## SiO2 on Si(001), Si dangling bond (backed by three Si, a centre of the Pb family) near the interface, 1.0 Å into the Si from interface 1, Fermi level at the VBM of Si, against H2 molecules
HSE06 results
remark: one site in one model; not checked against measurements
formation energy from the H-passivated site (charge +1): 1.54 eV
formation energy from the H-passivated site (charge 0): 1.23 eV
formation energy from the H-passivated site (charge -1): 2.00 eV

## a Si dangling bond (backed by two Si and one O) near the interface of SiO2 on Si0.75Ge0.25(001) strained to Si, 0.8 Å into the Si0.75Ge0.25 from interface 2, Fermi level at the VBM of Si0.75Ge0.25, against H2 molecules
HISS results
remark: one site in one model; not checked against measurements
formation energy from the H-passivated site (charge +1): 0.71 eV
formation energy from the H-passivated site (charge 0): 1.13 eV
formation energy from the H-passivated site (charge -1): 2.59 eV

## DB_In (back bonds to 2 P + 1 O) near the Al2O3/InP interface on the In-terminated (001) face of InP, 0.4 Å into the InP from interface 1, the upper cation-terminated (001) face of InP against Al2O3, Fermi level at the VBM of InP, against H2 molecules
r2SCAN results
remark: one site in one model; includes a wider rearrangement of the stack; not checked against measurements
formation energy from the H-passivated site (charge +1): -0.52 eV

## a C dangling bond (backed by three Si) near the interface of nitrided SiO2 on the polar faces of 4H-SiC, 1.0 Å into the 4H-SiC from interface 2, the C face, (000-1), of 4H-SiC against nitrided SiO2, Fermi level at the VBM of 4H-SiC, against H2 molecules
r2SCAN results
remark: one site in one model; not checked against measurements
formation energy from the H-passivated site (charge 0): 1.94 eV
formation energy from the H-passivated site (charge -1): 3.27 eV

## a Si dangling bond (backed by two Si and one O) near the interface of HfO2/SiO2 on Si(001), 0.6 Å into the Si from interface 1, the upper (001) face of Si against SiO2, Fermi level at the VBM of Si, against H2 molecules
r2SCAN results
remark: one site in one model; not checked against measurements
formation energy from the H-passivated site (charge +1): 1.10 eV
formation energy from the H-passivated site (charge 0): 1.22 eV
formation energy from the H-passivated site (charge -1): 2.29 eV

## Ge dangling-bond centre with two Ge and one Si neighbours near the interface of SiO2 and relaxed Si0.25Ge0.75(001), 0.5 Å into the Si0.25Ge0.75 from interface 2, Fermi level at the VBM of Si0.25Ge0.75, against H2 molecules
r2SCAN results
remark: one site in one model; not checked against measurements
formation energy from the H-passivated site (charge +1): 1.41 eV
formation energy from the H-passivated site (charge 0): 0.87 eV
formation energy from the H-passivated site (charge -1): 1.01 eV

## As DB with one Al, one Ga and one In back bond near the Al2O3/As-terminated In0.5Ga0.5As(001) interface, 1.1 Å into the In0.5Ga0.5As from interface 1, the upper As-terminated (001) face of In0.5Ga0.5As against Al2O3, Fermi level at the VBM of In0.5Ga0.5As, against H2 molecules
HSE06 results
remark: one site in one model; not checked against measurements
formation energy from the H-passivated site (charge +1): -0.02 eV
formation energy from the H-passivated site (charge 0): 0.54 eV
formation energy from the H-passivated site (charge -1): 1.15 eV

## twofold-coordinated O with a dangling bond (bonded to two Al) near the a-Al2O3/monolayer-WSe2 interface, 1.3 Å into the amorphous Al2O3 from interface 1, Fermi level at the VBM of monolayer WSe2, against H2 molecules
r2SCAN+rVV10 results
remark: one site in one model; not checked against measurements
formation energy from the H-passivated site (charge -1): 1.53 eV

## N dangling bond (backed by two Si) near the interface of SiO2 on Si3N4 (model 2), 5.1 Å into the amorphous Si3N4 from interface 1, Fermi level at the VBM of amorphous Si3N4, against H2 molecules
HSE06 results
remark: one site in one model; not checked against measurements
formation energy from the H-passivated site (charge +1): 2.35 eV
formation energy from the H-passivated site (charge 0): 2.64 eV
formation energy from the H-passivated site (charge -1): 3.73 eV

## twofold-coordinated O with a dangling bond (bonded to two Hf) near the a-HfO2/monolayer-WS2 interface, 1.2 Å into the amorphous HfO2 from interface 1, Fermi level at the VBM of monolayer WS2, against H2 molecules
HISS results
remark: one site in one model; not checked against measurements
formation energy from the H-passivated site (charge 0): 2.85 eV
formation energy from the H-passivated site (charge -1): 3.00 eV

## •N≡Ga3 center near the interface of SiO2 on GaN(1-100), 1.0 Å into the GaN from interface 1, Fermi level at the VBM of GaN, against H2 molecules
HISS results
remark: one site in one model; not checked against measurements
formation energy from the H-passivated site (charge 0): 2.73 eV
formation energy from the H-passivated site (charge -1): 4.63 eV

## threefold-coordinated Si atom bonded to two Si and one O, close to the Al2O3/Si(001) interface, 0.6 Å into the Si from interface 1, the upper (001) face of Si against Al2O3, Fermi level at the VBM of Si, against H2 molecules
HSE06 results
remark: one site in one model; not checked against measurements
formation energy from the H-passivated site (charge +1): 0.58 eV
formation energy from the H-passivated site (charge 0): 1.16 eV
formation energy from the H-passivated site (charge -1): 2.11 eV

## an N dangling bond (backed by two Si and one Ga) near the interface of Si3N4 on the polar faces of GaN, 1.1 Å into the amorphous Si3N4 from interface 1, the Ga face, (0001), of GaN against Si3N4, Fermi level at the VBM of GaN, against H2 molecules
HISS results
remark: one site in one model; not checked against measurements
formation energy from the H-passivated site (charge +1): 0.49 eV
formation energy from the H-passivated site (charge 0): 2.06 eV
formation energy from the H-passivated site (charge -1): 3.98 eV

## Ge dangling bond back-bonded to three Ge atoms near the GeO2/Ge(001) interface, Fermi level at the VBM of Ge, H2 molecules as reference, 0.8 Å into Ge from interface 1
HISS results
remark: one site in one model; not checked against measurements
formation energy from the H-passivated site (charge +1): 1.19 eV
formation energy from the H-passivated site (charge 0): 0.89 eV
formation energy from the H-passivated site (charge -1): 1.20 eV

## non-bridging O bonded to one Al near the a-Al2O3/1L MoS2 interface, 0.3 Å into the amorphous Al2O3 from interface 2, Fermi level at the VBM of monolayer MoS2, against H2 molecules
HSE06+D3(BJ) results
remark: one site in one model; a nearby site is lower; a lower state of another sort isn't counted; not converged with the cell's size; not checked against measurements
formation energy from the H-passivated site (charge -1): 4.04 eV

## near-interface Ga dangling bond backed by three N, Al2O3 on Al0.25Ga0.75N(0001), in Al0.25Ga0.75N, 0.8 Å from interface 1 (Al2O3 on Ga-face Al0.25Ga0.75N(0001)), E_F at the Al0.25Ga0.75N VBM, referenced to molecular H2
HISS results
remark: one site in one model; not checked against measurements
formation energy from the H-passivated site (charge +1): -2.39 eV
formation energy from the H-passivated site (charge 0): 1.09 eV
formation energy from the H-passivated site (charge -1): 5.09 eV

## dangling bond on an N atom bonded to two Ga and one Al, near SiO2/polar-Al0.25Ga0.75N interfaces, in Al0.25Ga0.75N, 1.1 Å from interface 2 (SiO2 on N-face Al0.25Ga0.75N(000-1)), E_F at the Al0.25Ga0.75N VBM, referenced to molecular H2
HSE06 results
remark: one site in one model; not checked against measurements
formation energy from the H-passivated site (charge 0): 2.70 eV
formation energy from the H-passivated site (charge -1): 4.45 eV

## a Ge dangling bond (backed by three Ge) near the interface of HfO2 on Ge(001), 0.6 Å into the Ge from interface 2, the lower (001) face of Ge against HfO2, Fermi level at the VBM of Ge, against H2 molecules
HISS results
remark: one site in one model; not checked against measurements
formation energy from the H-passivated site (charge +1): 1.10 eV
formation energy from the H-passivated site (charge 0): 0.94 eV
formation energy from the H-passivated site (charge -1): 1.19 eV